DFT-LDA predicts that Zn2GaSi (space group Fm-3m, no. 225) (under an applied pressure of 12 GPa) (remark: doubtful: the k-mesh, or the interpolation on it, may be too coarse) has a density of states within about 0.2 eV of the Fermi level of 0.406 states/eV per atom and a mean Fermi velocity of 11.24 10⁵ m/s.